Y2AuC (P63/mmc) / r²SCAN / colour CIELAB (L*): 75 / colour CIELAB (a*): 0.00 / colour CIELAB (b*): -9 / colour CIELAB (C*): 9
Cu8Au4Ga (Pmm2) / r²SCAN / mean interband ε2 from 800 to 2500 nm: 54
β-MgCl2 / r2SCAN+rVV10 / quadrupole coupling size (Cl): 4.40 MHz / highest NQR line (Cl): 2.20 MHz
rhombohedral Cu8In3Sn (#160) / r²SCAN / states at the Fermi level per eV per atom of its element (Cu 3d): 0.057 / states at the Fermi level per eV per atom of its element (In 5s): 0.11 / states at the Fermi level per eV per atom of its element (In 5p): 0.19 / states at the Fermi level per eV per atom of its element (Sn 5s): 0.13 / states at the Fermi level per eV per atom of its element (Sn 5p): 0.19
Zr3ZnAl (Cmcm) / r²SCAN / volume: 20.0 Å³/atom
La4RuPd3 (Pmm2) / r²SCAN / states at the Fermi level per eV per atom of its element (La 5d): 0.75 / states at the Fermi level per eV per atom of its element (La 4f): 0.066 / states at the Fermi level per eV per atom of its element (Ru 4d): 0.38 / states at the Fermi level per eV per atom of its element (Pd 4d): 0.088
monoclinic C6H6NBr (#11) / r2SCAN+rVV10 / electron density of states mass: 9.0 m_e / effective density of conduction states at 300 K: 6.8e+20 per cm³ / distance to the next conduction band: 0.00 eV / hole mass: 5.9 m_e / hole density of states mass: 8.8 m_e / effective density of valence states at 300 K: 6.6e+20 per cm³
orthorhombic Mg6Rh5 (#71) / r²SCAN / states at the Fermi level per eV per atom of its element (Rh 4d): 0.63
rhombohedral MgNi2In4 (#166) / r²SCAN / mean Bader basin volume (Mg): 8.6 Å³ / mean Bader basin volume (Ni): 18.3 Å³ / mean Bader basin volume (In): 25.0 Å³
orthorhombic TiTaMo4 (#65) / r²SCAN / interband ε2 (0.5 eV): 50 / interband ε2 (0.75 eV): 42 / interband ε2 (1 eV): 39 / interband ε2 (1.25 eV): 40 / interband ε2 (1.5 eV): 33 / interband ε2 (2 eV): 27
tetragonal GdRu2Ge2 (#139) / r²SCAN / electrons per atom (filled shells, Gd 5d): 1.9 / band centre from the Fermi level (filled shells, Gd 5d): -2.67 eV / electrons per atom (filled shells, Gd 4f): 7.1 / band centre from the Fermi level (filled shells, Gd 4f): -5.43 eV / electrons per atom (filled shells, Ru 4d): 7.5 / band centre from the Fermi level (filled shells, Ru 4d): -2.22 eV
triclinic C26H32N6NiO8 (#2) / r2SCAN+rVV10 / energy of formation: -0.22 eV/atom